Calculated properties

(0001) Al0.25Ga0.75N capped with Al2O3, Al atom (bonded to 3 N at 1.87 to 1.89 Å and 1 S at 2.24 Å; bonded to the added S; 1.7 Å into the Al0.25Ga0.75N from the interface at the N face (000-1) of Al0.25Ga0.75N) at an N dangling bond (backed by two Ga and one Al) with S in place of the N (charge 0; 0.6 Å into the Al0.25Ga0.75N from the interface at the N face (000-1) of Al0.25Ga0.75N) in a stack; PBEsol ΔSCF on HSE06 geometries (remark: atoms' shifts narrowly missed their lab check; one small model of the interface; the glass has partly ordered; the frozen core made Al's shifts 12% off in test molecules); Al 2p core-level shift (CLS) referenced to the same atom in the defect-free cell: 0.02 eV; initial-state contribution to the Al 2p core-level shift relative to the same atom without the defect: 0.14 eV; contribution of final-state screening to the aluminum 2p XPS shift compared with the same atom without the defect: -0.12 eV
Ti3AlC(001)/m-HfO2(001)/Ti3AlC(001) stack, Al atom (bonded to 1 F at 1.90 Å and 8 Ti at 2.65 to 3.16 Å; bonded to the added F; 4.1 Å into the electrode from the electrode's outer plane) at interstitial F (4.1 Å into the electrode from the electrode's outer plane) in a stack; LAK ΔSCF on r2SCAN geometries (remark: atoms' shifts narrowly missed their lab check; one small model of the interface; the stack's own moments are left out; the frozen core made Al's shifts 12% off in test molecules); Al 2p XPS peak shift on the binding-energy scale, measured from the mean position inside the defect-free electrode: 0.74 eV
rutile TiO2, Al at the Ti position next to Mg at the Ti position, charge -3, atom: Al with 6 O at 1.87 to 1.95 Å, part of the defect; HSE06 ΔSCF on r2SCAN geometries (remark: such values missed their lab check, which had only other elements); ΔE_B(Al 2p) relative to Al_Ti (q = -1): -0.14 eV
α-Al2O3 (space group R-3c), F at the O position next to Zr at the Al position, charge -2, atom: Al with 1 F at 1.81 Å and 5 O at 1.97 to 2.10 Å, 1.8 Å from the defect; r2SCAN ΔSCF (remark: such values missed their lab check, which had only other elements); Al 2p core-level binding energy shift from the defect-free crystal: -1.85 eV; Al 2p initial-state CLS vs. defect-free bulk: -1.12 eV; final-state contribution to the Al 2p core-level shift relative to the perfect crystal: -0.73 eV
amorphous Al2O3 on monolayer MoS2, Al atom (bonded to 3 O at 1.71 to 1.86 Å and 1 S at 2.23 Å; bonded to the added S; 2.1 Å into the amorphous Al2O3 from the interface) at S on O's site (charge 0; 1.0 Å into the amorphous Al2O3 from the interface) in a stack; PBEsol ΔSCF on HSE06+D3(BJ) geometries (remark: atoms' shifts narrowly missed their lab check; one small model of the interface; the frozen core made Al's shifts 12% off in test molecules); Al 2p core-level shift (CLS) referenced to the same atom in the defect-free cell: -0.25 eV; initial-state contribution to the Al 2p core-level shift relative to the same atom without the defect: 0.05 eV; contribution of final-state screening to the aluminum 2p XPS shift compared with the same atom without the defect: -0.30 eV
(0001) GaN capped with Al2O3, Al atom (bonded to 4 O at 1.74 to 1.80 Å; 2.5 Å from the defect's centre; 1.6 Å into the amorphous Al2O3 from the interface at the N face (000-1) of GaN) at an N vacancy (charge +3; 0.9 Å into the GaN from the interface at the N face (000-1) of GaN) in a stack; r2SCAN ΔSCF on HSE06 geometries (remark: atoms' shifts narrowly missed their lab check; one small model of the interface; the glass has partly ordered; the frozen core made Al's shifts 12% off in test molecules); Al 2p core-level shift (CLS) referenced to the same atom in the defect-free cell: 1.31 eV
AlN, Ca at the Al position next to a N vacancy defect, charge +2, atom: Al with 4 N at 1.83 to 2.12 Å and 3 Al at 2.60 to 2.61 Å, 2.7 Å from the defect; PBEsol ΔSCF on r2SCAN geometries (remark: such values missed their lab check, which had only other elements); Al 2p core-level binding energy shift from the defect-free crystal: 1.32 eV
amorphous ZrO2 on amorphous Al2O3, Al atom (bonded to 3 O at 1.86 to 1.89 Å and 1 Zr at 3.15 Å; 1.7 Å from the defect's centre; 1.6 Å into the amorphous Al2O3 from the interface) at an O vacancy (charge 0; 0.1 Å into the amorphous Al2O3 from the interface) in a stack; HSE06 ΔSCF (remark: atoms' shifts narrowly missed their lab check; one small model of the interface; the frozen core made Al's shifts 12% off in test molecules); Al 2p chemical shift from the average binding energy in the bulk-like region of the amorphous Al2O3 in the absence of the defect: -1.13 eV